Calculated properties

When BaAuZn [C2/m] is calculated with r2SCAN meta-GGA, the C_abs/V of a small sphere in water (400–700 nm) is 28 μm²/μm³ and the C_abs/V of a small sphere in water (700–1350 nm) is 6.3 μm²/μm³. We ran r2SCAN meta-GGA on LaYInAl [F4̄3m] and found that its C_abs/V of a small sphere in water (400–700 nm) is 14 μm²/μm³ and its C_abs/V of a small sphere in water (700–1350 nm) is 3.2 μm²/μm³. When LaYSn₆ [P4/mmm] is calculated with r2SCAN meta-GGA, the C_abs/V of a small sphere in water (400–700 nm) is 12 μm²/μm³ and the C_abs/V of a small sphere in water (700–1350 nm) is 2.8 μm²/μm³. We ran r2SCAN meta-GGA on HfVCAs [P3̄m1] and found that its C_abs/V of a small sphere in water (400–700 nm) is 15 μm²/μm³ and its C_abs/V of a small sphere in water (700–1350 nm) is 4.9 μm²/μm³.